With r2SCAN, we obtain for La$_{3}$Mg$_{3}$Pt$_{2}$Cu (P-62m, no. 189) a density of states at the Fermi energy including spin-orbit interaction of 0.70 per eV per atom and a cohesive energy with SOC of 4.13 eV atom⁻¹.

Calculations on Hf2Fe3Ir (R-3m) with r2SCAN yield a density of states at the Fermi energy including spin-orbit interaction of 0.57 per eV per atom and a cohesive energy with SOC of 5.86 eV atom⁻¹.

Calculations on YPu$_{2}$Br$_{6}$ (C2/m, no. 12) with r2SCAN+rVV10 yield a density of states at the Fermi energy including spin-orbit interaction of 0.82 per eV per atom.

Calculations on MnPd9Sn2 (P4/mmm) with r2SCAN yield a density of states at the Fermi energy including spin-orbit interaction of 0.57 per eV per atom.

With r2SCAN+rVV10, we obtain for K$_{3}$CeTh$_{2}$Se$_{6}$ (C2/m, no. 12) a density of states at the Fermi energy including spin-orbit interaction of 0.70 per eV per atom.

Calculations on Fe$_{2}$Ni$_{5}$Pt$_{2}$ (C2/m, no. 12) with r2SCAN yield a density of states at the Fermi energy including spin-orbit interaction of 0.76 per eV per atom and a cohesive energy with SOC of 4.79 eV atom⁻¹.

Calculations on LaPtCuGe$_{2}$ (P4/nmm, no. 129) with r2SCAN yield a density of states at the Fermi energy including spin-orbit interaction of 0.38 per eV per atom.

Calculations on Ba$_{2}$Au$_{3}$Ga$_{4}$Bi (P-4m2, no. 115) with r2SCAN yield a density of states at the Fermi energy including spin-orbit interaction of 0.36 per eV per atom.

With r2SCAN+rVV10, we obtain for Ca6PtBi2 (P-62m) a density of states at the Fermi energy including spin-orbit interaction of 0.51 per eV per atom.

Calculations on Sr$_{2}$Cu$_{4}$Sn$_{3}$Ge (P-4m2, no. 115) with r2SCAN yield a density of states at the Fermi energy including spin-orbit interaction of 0.39 per eV per atom.

With r2SCAN, we obtain for AlBi₂Hf₄ (I4/mcm) a density of states at the Fermi energy including spin-orbit interaction of 0.64 per eV per atom.

Calculations on Rh$_{2}$HfGa (I4/mmm, no. 139) with r2SCAN yield a density of states at the Fermi energy including spin-orbit interaction of 0.24 per eV per atom.

With r2SCAN+U, we obtain for Tl$_{2}$Co$_{3}$AcF$_{12}$ (R-3, no. 148) a density of states at the Fermi energy including spin-orbit interaction of 0.25 per eV per atom.

With r2SCAN+rVV10, we obtain for BaPt$_{2}$Sb (R-3m, no. 166) a density of states at the Fermi energy including spin-orbit interaction of 0.42 per eV per atom.

Calculations on TiTa$_{3}$Mo (Cm, no. 8) with r2SCAN yield a density of states at the Fermi energy including spin-orbit interaction of 1.01 per eV per atom.

With r2SCAN, we obtain for CaLa$_{3}$Ir (P2$_{1}$, no. 4) a density of states at the Fermi energy including spin-orbit interaction of 0.91 per eV per atom and a cohesive energy with SOC of 4.38 eV atom⁻¹.